Crystal & Case & Method & Remark & Result \\
\hline
outward F diffusion at the Si-terminated (112) surface of tetragonal WSi2 & the most weakly bound atom of an adsorbed layer of 4.8 F atoms/nm² (4 per cell), with the others left on the surface, from its most stable site up to 2.15 Å deep to that on the surface & r2SCAN+rVV10 on rescaled rev-vdW-DF2 geometries & not checked against measurements; a host atom moved far off its site; the saddle leads to a state with another adatom moved & ZPE-uncorrected overall barrier 1.16 eV \\
the reaction Si3H8* → SiH3SiHSiH3* + H* on Si-terminated tetragonal MoSi2(112) precovered with 2.4 (CH3)3CN per nm² & 1.65 nm² cell & rev-vdW-DF2 & the barrier may be too low, as DFT didn't follow the whole path & d(Si–H) at the transition state for the bond being cleaved 2.24 Å; imaginary frequency of the transition state (magnitude, rigid slab) 44 cm⁻¹; net Bader charge of the adsorbate at the transition state -0.77 e; ZPE difference between transition state and initial state -0.08 eV \\
clean (10-10) face of InN & neutral Sn atom on In's site, 1.61 nm² cell & r2SCAN+rVV10 & - & average tin–host bond length in the first atomic layer of the surface 2.10 Å; average Sn–host bond length for Sn in the second atomic layer 2.07 Å; average bond distance ⟨r⟩ to the surrounding host atoms for Sn in the third atomic plane 2.09 Å; mean length of the Sn atom's bonds to the host in the fourth atomic layer 2.08 Å; average Sn–host bond length for Sn in the sixth atomic layer 2.08 Å \\
the reaction cyclo[CCH(O)CH2CH2CCHCH2CH2]* + O* → cyclo[CCCH2CH2CCH(O)CH2CH2]* + OH* on Ir(100) & - & optB88-vdW//rev-vdW-DF2 & the same calculation in rev-vdW-DF2 missed its lab check & E_a relative to separately adsorbed reactants 1.16 eV \\
zinc-blende InP & phosphorus antisite on the indium site, net spin 0 μB at charge +2 and 1 μB at charge +1 & DD-r2SCAN + one-dimensional multiphonon theory with HSE06 coupling & from an extrapolated curve; depends on where the coupling is taken; such values missed their lab check badly, and real capture can be far faster & direct multiphonon electron capture cross-section at 300 K, charge state +2 1.3e-13 cm² \\
(001) face of bare monoclinic HfO2 & ordered monolayer of the thiol C6HF5S (R-SH → RS* + H*, R = pentafluorophenyl, H* on a surface anion), 2.53 molecules per nm², 2 per cell & optB88-vdW on rev-vdW-DF2 geometries & not checked against measurements; the surface may rebuild to a lower form; includes a rearrangement of the surface & per-molecule reaction energy ΔE_r (from the uncoated surface and gaseous reactant, ΔE_r < 0 favorable) -2.13 eV \\
a Ga vacancy near the interface of pseudomorphic Al0.5Ga0.5N on GaN(0001) & 3.6 Å into the GaN from interface 1, the Ga face, (0001), of GaN against Al0.5Ga0.5N, at a site bonded to 4 N & r²SCAN & one site in one model; a broken-symmetry spin state; the same calculation in HSE06 missed its lab check & effective correlation energy U_eff at charge state 0 0.88 eV \\
amorphous Ga-Zn mixed oxide with a molar Ga-to-Zn ratio of 1:1 & Ga atom (neighbours O at 1.86, 1.88 and 1.92 Å; nearest metal Zn at 2.77 Å; 1.89 Å from the defect) with the most spin in its sphere at an O vacancy holding one H (charge 0; as H on metal; the missing O was bonded to 1 Ga and 2 Zn; nearest metals Zn at 1.6 Å, Ga at 1.9 Å, Zn at 1.9 Å, Ga at 3.3 Å and Ga at 3.4 Å) & LAK on r2SCAN geometries & a learned potential made the glass; this form is never the stable one in HSE06 & s-orbital spin population in the atom's PAW sphere 0.167 electrons; p spin population ρ_p inside the atom's PAW sphere 0.117 electrons; d spin density integrated over the atom's PAW sphere 0.002 electrons \\